DFT results

According to DFT (PBEsol), NaLa3Zn4Sn4 (P-6m2, no. 187) has a formation energy from the elements of -0.53 eV atom⁻¹.